{"compound": "CaLaPd10", "space_group": "Pmmm", "method": "r2SCAN", "Pd–Pd nearest-neighbor distance [Å]": 2.66, "shortest Ca–Pd bond length [Å]": 3.06, "shortest La–Pd bond length [Å]": 3.08}
{"compound": "YMgFe2O6", "space_group": "P1", "method": "r2SCAN+U", "electron DOS effective mass [m_e]": 2.4, "effective density of states at the conduction band edge at 300 K [per cm³]": 9.4e+19, "energy offset of the next same-spin conduction band [eV]": 1.41, "energy of the opposite-spin conduction band minimum above the CBM [eV]": 0.02, "valence-band hole effective mass [m_e]": 1.8, "hole DOS effective mass [m_e]": 2.6}
{"compound": "V3Mo2Ru", "space_group": "Cmmm, no. 65", "method": "r2SCAN", "optical dielectric constant (real part, 633 nm)": 0.02, "imaginary relative permittivity (2nk) at 633 nm": 34}
{"compound": "K4La3PuS8", "space_group": "R-3m", "method": "r2SCAN+rVV10", "Pu-site μ_spin magnitude (incl. SOC) [Bohr magnetons]": 4.57, "total spin magnetization with SOC [μB per formula unit]": 4.85}
{"compound": "PdGeSbO6", "space_group": "C2/c, no. 15", "method": "r2SCAN", "bulk modulus divided by modulus of rigidity": 2.13, "longitudinal sound velocity v_L [km/s]": 6.51, "shear wave velocity [km/s]": 3.50, "Debye velocity [km/s]": 3.91, "Debye characteristic temperature [K]": 525, "minimum lattice thermal conductivity [W/m-K]": 1.5}
{"compound": "RbAgSn2Br6", "space_group": "R3, no. 146", "method": "r2SCAN+rVV10", "E above hull [meV/atom]": 74, "E_coh per atom [eV per atom]": 2.92, "D_calc [g/cm3]": 4.37, "spin-orbit-corrected formation energy per atom [eV per atom]": -0.934}
{"compound": "Rb2NbBr5Cl", "space_group": "I4mm, no. 107", "method": "r2SCAN+rVV10", "magnetic moment per atom [Bohr magnetons per atom]": 0.0}
{"compound": "Pd4InSb12", "space_group": "Im-3, no. 204", "method": "r2SCAN+rVV10", "CIELAB lightness L*": 80, "a* coordinate in CIELAB color space": 2, "CIELAB b*": -3, "CIELAB chroma C*": 4}
{"compound": "Sc2Pt2Au", "space_group": "P4/mbm, no. 127", "method": "r2SCAN", "ω_p [eV]": 4.56, "rms band velocity at the Fermi level [×10⁵ m/s]": 4.87, "interconnect figure of merit ρλ [×10⁻¹⁶ Ω m²]": 13.1, "ħω_p,min [eV]": 4.17, "maximum Drude plasma frequency [eV]": 5.24, "ρ_0λ along the best axis [×10⁻¹⁶ Ω m²]": 10.6}
{"compound": "Y2AuGa8", "space_group": "P4/mmm", "method": "r2SCAN", "CIELAB lightness L*": 86, "a* coordinate in CIELAB color space": -1, "CIELAB b*": 0.00, "CIELAB chroma C*": 1}
{"compound": "CoNiPd2As2", "space_group": "Ibam, no. 72", "method": "r2SCAN", "formation enthalpy [eV per atom]": -0.3}
{"compound": "SnP2Se3S3", "space_group": "R3, no. 146", "method": "r2SCAN+rVV10", "formation enthalpy [eV per atom]": -0.3}